Simulation summary

Crystal, Symmetry, Functional, Result
La2Pd3Ge3, Pmmn, r²SCAN, Pd–Ge nearest-neighbor distance 2.49 angstrom; La–Ge nearest-neighbor distance 3.26 angstrom; La–Pd nearest-neighbor distance 3.28 angstrom
Zn3Ga4, R-3, r²SCAN, Zn–Ga nearest-neighbor distance 2.66 angstrom; nearest-neighbour Ga–Ga distance 2.76 angstrom
C36H20Fe4O12P2S2, P-1, r²SCAN+rVV10, H–C nearest-neighbor distance 1.08 angstrom; C–O nearest-neighbor distance 1.15 angstrom; nearest-neighbour C–C distance 1.39 angstrom; Fe–C nearest-neighbor distance 1.75 angstrom; C–P nearest-neighbor distance 1.82 angstrom; nearest-neighbour S–S distance 2.13 angstrom
Cs2AuTaS4, Fddd, r²SCAN+rVV10, Ta–S nearest-neighbor distance 2.30 angstrom; Au–S nearest-neighbor distance 2.51 angstrom; Cs–S nearest-neighbor distance 3.51 angstrom
Tl2PuO4, C2/m, r²SCAN+U, Pu–O nearest-neighbor distance 1.84 angstrom; Tl–O nearest-neighbor distance 2.91 angstrom
Ni5SnSe2, I4/mmm, r²SCAN+rVV10, Ni–Se nearest-neighbor distance 2.32 angstrom; Ni–Sn nearest-neighbor distance 2.59 angstrom
CuPCl, R-3m, r²SCAN+rVV10, Cu–P nearest-neighbor distance 2.11 angstrom; Cu–Cl nearest-neighbor distance 2.31 angstrom
PbInMoF6, P-31c, r²SCAN+U, Mo–F nearest-neighbor distance 2.07 angstrom; Pb–F nearest-neighbor distance 2.49 angstrom; In–F nearest-neighbor distance 2.69 angstrom
Rb2Gd4Ag4S9, C2/m, r²SCAN, Ag–S nearest-neighbor distance 2.51 angstrom; Gd–S nearest-neighbor distance 2.77 angstrom; Rb–S nearest-neighbor distance 3.30 angstrom
YSc4Pt5, P4/mmm, r²SCAN, Sc–Pt nearest-neighbor distance 2.79 angstrom; Y–Pt nearest-neighbor distance 3.06 angstrom
Sr2Ni2Ge2N, C2/m, r²SCAN, Ni–N nearest-neighbor distance 1.75 angstrom; Ni–Ge nearest-neighbor distance 2.35 angstrom; Sr–N nearest-neighbor distance 2.70 angstrom
Li2NpZrO6, R3, r²SCAN, Li–O nearest-neighbor distance 1.98 angstrom; Np–O nearest-neighbor distance 2.06 angstrom; Zr–O nearest-neighbor distance 2.08 angstrom